Simulation summary

La8P3Se5 in R-3m by r2SCAN+rVV10 => imaginary part of the interband dielectric function at 3 eV 4.5, imaginary part of the interband dielectric function at 5 eV 7.1
SrMg₁₁Cu in C2/m, no. 12 by r²SCAN => imaginary part of the interband dielectric function at 0.5 eV 151, imaginary part of the interband dielectric function at 0.75 eV 69, imaginary part of the interband dielectric function at 1 eV 44, imaginary part of the interband dielectric function at 1.25 eV 38, imaginary part of the interband dielectric function at 1.5 eV 28, imaginary part of the interband dielectric function at 2 eV 14
Sc₄InSbN₂ in P6̄m2, no. 187 by r²SCAN => reflectance at 450 nm 41 %, reflectance at 550 nm 55 %, reflectance at 633 nm 63 %, reflectance at 650 nm 63 %
K4BeAs2 in R-3m by r2SCAN+rVV10 => band gap pressure coefficient 155 meV/GPa, theoretical bandgap volume deformation potential α_V -2.84 eV, theoretical volume deformation potential of the minimum direct band gap -2.94 eV, bulk modulus 18.3 GPa
Ba₃Er₄O₉ in R32, no. 155 by r²SCAN => m_e* in the ab plane 1.3 m_e, c-axis electron effective mass 0.63 m_e
SrCoCuGe2 in I-4m2 by r²SCAN => elastic constant C11 171 GPa, elastic constant C12 26.4 GPa, elastic constant C13 52.9 GPa, elastic constant C33 102 GPa, elastic constant C44 61.2 GPa, elastic constant C66 45.5 GPa
Cu₆AuGe₂ in P6̄2m, no. 189 by r²SCAN => absorption cross section per particle volume (C_abs/V) for a small sphere immersed in water, 400 to 700 nm 18 μm²/μm³, absorption cross section per particle volume (C_abs/V) for a small sphere immersed in water, 700 to 1350 nm 2.9 μm²/μm³
Ag₂Mn₂TaS₆ in C2/m, no. 12 by r²SCAN => Ag 4d contribution to N(E_F) in states per eV per Ag atom 0.057, Mn 3d contribution to N(E_F) in states per eV per Mn atom 0.37, Ta 5d contribution to N(E_F) in states per eV per Ta atom 0.20, S 3p contribution to N(E_F) in states per eV per S atom 0.24
MgCu2Zn4 in I4/mmm by r²SCAN => EFG tensor eigenvalue V_zz for Mg -0.10 ×10²¹ V/m², EFG asymmetry (Mg) 0.00, magnitude of e²qQ/h at the Mg site 0.501 MHz, highest zero-field quadrupole resonance frequency of the Mg nuclei 0.150 MHz, EFG tensor eigenvalue V_zz for Cu -3.67 ×10²¹ V/m², EFG asymmetry (Cu) 0.00
Sc5Se5S2 in C2/m by r²SCAN => average interband ε₂ between 800 and 2500 nm 4.4
Bi2NiHfO6 in P21/c by r2SCAN+U shifted to the HSE06 gap => zero-frequency electronic refractive index 2.40, high-frequency dielectric constant 5.75, n at 589 nm 2.49, long-wavelength refractive-index anisotropy 0.044, birefringence Δn at 589 nm 0.048, V_d 20
V₃SiC in Cmcm, no. 63 by r²SCAN => EFG tensor eigenvalue V_zz for Si -1.73 ×10²¹ V/m², EFG asymmetry (Si) 0.86, EFG tensor eigenvalue V_zz for C -0.52 ×10²¹ V/m², EFG asymmetry (C) 0.04
Li2USeS2 in C2/m by r²SCAN => 6d-projected electron count per U site in the occupied bands 2.4, 5f-projected electron count per U site in the occupied bands 2.9, centre of gravity of the occupied U 5f states with respect to the Fermi energy -1.15 eV, 4p-projected electron count per Se site in the occupied bands 4.7, centre of gravity of the occupied Se 4p states with respect to the Fermi energy -2.87 eV, 3p-projected electron count per S site in the occupied bands 4.7
HoRe2 in P63/mmc by r²SCAN => volume per atom 18.3 A^3/atom
Sr₂AgAu₄Al₃ in P4̄m2, no. 115 by r²SCAN => hyperbolic window width 0.00 eV, average interband ε₂ between 800 and 2500 nm 41
Li₈HgAl₂ in R3̄m, no. 166 by r²SCAN => reflectance at 450 nm 25 %, reflectance at 550 nm 75 %, reflectance at 633 nm 83 %, reflectance at 650 nm 84 %